La₄Zn₈In₃Ga (Fmm2) / r2SCAN meta-GGA / density of states within about 0.4 eV of the Fermi level 0.409 states/eV per atom / energy of mixing from LaZn2In and LaZn2Ga in the Pmma structure 7.825 meV/atom
SrCa₃Sc₂Ag₈Ge₆ (Fmm2) / r2SCAN meta-GGA / density of states within about 0.4 eV of the Fermi level 0.415 states/eV per atom / energy of mixing from Ca2ScAg4Ge3 and Sr2ScAg4Ge3 in the P-4m2 structure 2.289 meV/atom
Y3Ag2Al (P-3m1), neutral Al-on-Y antisite (next to 5 Ag, 3 Al and 6 Y), 36-atom cell / r2SCAN meta-GGA / density of states within about 0.4 eV of the Fermi level 0.671 states/eV per atom
BaAu₄Bi (F-43m), Pt substituting for Au (PtAu), substitution level 1/16 / rev-vdW-DF2 / density of states within about 0.4 eV of the Fermi level 0.367 states/eV per atom
Mg2Ni3In3 (P63/mcm), Cd substituting for In, 1 in 12 / DFT (PBEsol) / density of states within about 0.4 eV of the Fermi level 0.411 states/eV per atom
Ta2NbRu3 (P4/mmm), Mn substituting for Nb, 1 in 4 / r2SCAN meta-GGA / density of states within about 0.4 eV of the Fermi level 0.867 states/eV per atom / spin polarisation near the Fermi level -1.63 % / net spin moment of the cell 4.771 μB / largest spin moment on one atom 4.002 μB
ZrPtSe₂Te₂ (P3m1), Bi substituting for Se (BiSe) (next to 3 Zr), substitution level 1/8 / r²SCAN+D3(BJ) / density of states within about 0.4 eV of the Fermi level 0.215 states/eV per atom
full-Heusler FeCo₂Ge, Pb substituting for Ge (PbGe), doped with 25% lead / WC / density of states within about 0.4 eV of the Fermi level 1.105 states/eV per atom / spin polarisation near the Fermi level -64.66 % / net spin moment of the cell 21.38 μB / largest spin moment on one atom 2.809 μB